Simulation summary

DFT (PBE) run on Ti3NbLi4 (Im-3m, No. 229) finished: electronic density of states near the Fermi level (within about 0.4 eV) = 0.963 states/eV per atom, spin polarization ratio near the Fermi energy = -4.91 %, highest spin magnetic moment among all atomic sites = 0.294 Bohr magnetons
DFT (PBEsol) run on TaVC2 (P4/mmm, No. 123) finished: electronic density of states near the Fermi level (within about 0.4 eV) = 0.498 states/eV per atom
r2SCAN meta-GGA run on HfZrC (Pmn21, No. 31), Mo replacing Hf (Mo_Hf), 1 out of 8 finished: electronic density of states near the Fermi level (within about 0.4 eV) = 0.536 states/eV per atom
revTPSS run on PdPtSTe (Pmm2, No. 25), Sb replacing Te (Sb_Te), 25% Sb-doped finished: electronic density of states near the Fermi level (within about 0.4 eV) = 0.332 states/eV per atom
DFT-LDA run on ordered WGe0.5Si1.5 (P2/m, No. 10) finished: electronic density of states near the Fermi level (within about 0.4 eV) = 0.165 states/eV per atom
DFT (PBEsol) run on CoNi3Al4 (R-3m, No. 166), Ru replacing Co (Ru_Co), 1 out of 4 finished: electronic density of states near the Fermi level (within about 0.4 eV) = 0.507 states/eV per atom
r2SCAN+D3(BJ)-ATM run on HfZrTi2Si4 (P-1), Ge substituting for Si (next to 1 Hf, 2 Si, 4 Ti and 2 Zr), 1 in 16 finished: electronic density of states near the Fermi level (within about 0.4 eV) = 0.337 states/eV per atom
DFT (PBE) run on Li4Ag8Zn3Ga (Pm-3m) (remark: doubtful: the k-mesh, or the interpolation on it, may be too coarse) finished: electronic density of states near the Fermi level (within about 0.4 eV) = 0.299 states/eV per atom
SCAN run on MgCu2 (Fd-3m), neutral O interstitial, 24-atom cell finished: electronic density of states near the Fermi level (within about 0.4 eV) = 0.332 states/eV per atom
vdW-DF run on HfTa4NbC6 (P2/m, No. 10) finished: electronic density of states near the Fermi level (within about 0.4 eV) = 0.304 states/eV per atom
DFT (PBEsol) run on RbAgF3 (#140), K substitutional on Rb, substituted fraction x = 1/6 finished: electronic density of states near the Fermi level (within about 0.4 eV) = 0.270 states/eV per atom
optB88-vdW run on NbWS4 (P-6m2, No. 187) (remark: doubtful: the average over energy may be far from the value at the Fermi level itself, and can even change the other way) finished: electronic density of states near the Fermi level (within about 0.4 eV) = 0.370 states/eV per atom
DFT (PBEsol) run on MgAl2 (Fd-3m, No. 227), neutral Al-on-Mg antisite defect (Al_Mg), cell size N_atoms = 48 finished: electronic density of states near the Fermi level (within about 0.4 eV) = 0.388 states/eV per atom
AM05 run on PbCdTe2 (R-3m, No. 166) (remark: doubtful) finished: electronic density of states near the Fermi level (within about 0.4 eV) = 0.140 states/eV per atom
PW91 run on ordered Nb3Al0.5Ga0.5 (Pm-3, No. 200), neutral Al-on-Nb antisite defect (Al_Nb), cell size N_atoms = 32 finished: electronic density of states near the Fermi level (within about 0.4 eV) = 1.044 states/eV per atom
DFT (PBEsol) run on WTiO4 (P-421m, No. 113) finished: electronic density of states near the Fermi level (within about 0.4 eV) = 0.499 states/eV per atom
r2SCAN meta-GGA run on GeSi14C (P3m1, No. 156), neutral Si vacancy defect (Vac_Si) (site 6 of 14), cell size N_atoms = 48 finished: electronic density of states near the Fermi level (within about 0.4 eV) = 0.130 states/eV per atom
r2SCAN+rVV10 run on delta-tungsten carbide finished: electronic density of states near the Fermi level (within about 0.4 eV) = 0.134 states/eV per atom
r2SCAN meta-GGA run on NiZnAl4 (I422, No. 97), Cu replacing Ni (Cu_Ni), 1 out of 4 finished: electronic density of states near the Fermi level (within about 0.4 eV) = 0.338 states/eV per atom
r2SCAN meta-GGA run on Mo3ReS5Se3 (Pm), As substituting for Se (site 2 of 3), 1 in 6 (remark: doubtful) finished: electronic density of states near the Fermi level (within about 0.4 eV) = 0.187 states/eV per atom
r2SCAN meta-GGA run on Hg2AsI (R3m, No. 160) finished: electronic density of states near the Fermi level (within about 0.4 eV) = 0.066 states/eV per atom
DFT (PBE) run on SiGe2C (P-4m2, No. 115), Ga replacing Si (Ga_Si), 1 out of 8 finished: electronic density of states near the Fermi level (within about 0.4 eV) = 0.140 states/eV per atom
PBE+D3(BJ) run on TaW3S6Te2 (P3m1, No. 156) (remark: doubtful) finished: electronic density of states near the Fermi level (within about 0.4 eV) = 0.241 states/eV per atom
WC run on Al4Zr2C5 (R-3m), Sn substituting for Al (site 2 of 2), 25% Sn finished: electronic density of states near the Fermi level (within about 0.4 eV) = 0.110 states/eV per atom
r2SCAN meta-GGA run on In3NAs2 (P3m1, No. 156), C replacing N (C_N), 1 out of 4 finished: electronic density of states near the Fermi level (within about 0.4 eV) = 0.142 states/eV per atom
r2SCAN meta-GGA run on WZr3S2Se6 (P3m1, No. 156) finished: electronic density of states near the Fermi level (within about 0.4 eV) = 0.157 states/eV per atom
SCAN run on Ta2NbIr (Fm-3m, No. 225) finished: electronic density of states near the Fermi level (within about 0.4 eV) = 0.448 states/eV per atom
r2SCAN+SOC run on ordered Hf1.5Ti1.5CN2 (Cm, No. 8) finished: electronic density of states near the Fermi level (within about 0.4 eV) = 0.295 states/eV per atom
GFN1-xTB (tight binding) run on Si2GeC (P63mc, No. 186), B replacing C (B_C), 1 out of 8 finished: electronic density of states near the Fermi level (within about 0.4 eV) = 0.106 states/eV per atom
DFT (PBE) run on TaMo2SnSe3S5 (P3m1) finished: electronic density of states near the Fermi level (within about 0.4 eV) = 0.328 states/eV per atom
DFT (PBEsol) run on TiSe (titanium monoselenide) (P63/mmc, No. 194), neutral Se vacancy defect (Vac_Se), cell size N_atoms = 36 finished: electronic density of states near the Fermi level (within about 0.4 eV) = 0.734 states/eV per atom
DFT (PBE) run on CuO (P42/mmc), N substituting for O, 25% N finished: electronic density of states near the Fermi level (within about 0.4 eV) = 0.449 states/eV per atom